Calculated properties

LiBe2NOF6 [P3121], (10-10) surface | r²SCAN+D3 | specific surface energy: 0.30 J/m^2
Cs₂SiTe₃ (1 1 0) [C2/m, monoclinic] | r²SCAN+rVV10 | specific surface energy: 0.21 J/m^2
LaFe₃IrSb₁₂ (4-3-11) [R-3, rhombohedral], nonmagnetic calculation | r²SCAN (remark: may be polar) | specific surface energy: 1.07 J/m^2
molybdenum monoboride (1 0 -1) [P2₁/m, monoclinic] | r²SCAN | specific surface energy: 2.69 J/m^2
Cs2TlP7 [Cm], (111) surface | r²SCAN+rVV10 (remark: perhaps lowered by a distortion) | specific surface energy: 0.32 J/m^2
Sc7Sb9S24 [P1], (100) surface | r²SCAN (remark: may be polar) | specific surface energy: 0.45 J/m^2
Sc₄Zr₂Tc₃Al₃ (11-21) [P-3m1, trigonal] | r²SCAN | specific surface energy: 1.91 J/m^2
silver cyanate (1 0 -1) [P2₁/m, monoclinic] | r²SCAN+rVV10 | specific surface energy: 0.22 J/m^2
ThIrSb₃ (1 0 0) [Pbcm, orthorhombic] | r²SCAN | specific surface energy: 0.76 J/m^2
platinum disulfide (3 1 1) [Fd-3m, cubic] | r²SCAN (remark: may be polar) | specific surface energy: 0.95 J/m^2
CsK2Sb [Fm-3m], (311) surface | r²SCAN+rVV10 | specific surface energy: 0.41 J/m^2
LiMg₆N₄ (2 1 1) [P-43m, cubic] | GGA-PBEsol (remark: perhaps lowered by a distortion) | specific surface energy: 0.15 J/m^2